First-principles data

amorphous SiO₂ with 4.1 OH/nm², reaction [C7H17NO2Si]H* + MoCl5 → [C7H17NO2Si]MoCl4* + HCl at a full inhibitor layer of (3-aminopropyl)triethoxysilane (bound by APTES + H* → SiC7H18NO2* + C2H6O; 1.4 per nm²), less one molecule per cell,, surface cell area 1.45 nm² by optB88-vdW//r²SCAN+rVV10 (remark: not checked against measurements; one patch of a glass that a learned potential made; the slab has a lower form) -> reaction energy (from the separated reactants to the adsorbed products) -0.61 eV
InGaZnO₄ in the amorphous phase, In atom (neighbours O at 2.13, 2.16, 2.17, 2.23, 2.26 and 2.36 Å; nearest metal Zn at 3.14 Å; 3.94 Å from the defect) at an O vacancy (charge +1; the missing O was bonded to 2 Ga and 1 Zn; nearest metals Ga at 1.7 Å, Ga at 1.8 Å, Zn at 2.0 Å, In at 3.7 Å and Zn at 3.8 Å) by HSE06 on r²SCAN geometries (remark: not checked against measurements; a learned potential made the glass; this method's Ga and In couplings were 30 to 70% too small in two measured radicals; the isotropic part lacks core polarization; this form is never the stable one in HSE06) -> isotropic ¹¹⁵In hyperfine coupling 260 MHz, principal ¹¹⁵In hyperfine value (smallest in size) 250 MHz, principal ¹¹⁵In hyperfine value (middle in size) 251 MHz, principal ¹¹⁵In hyperfine value (largest in size) 277 MHz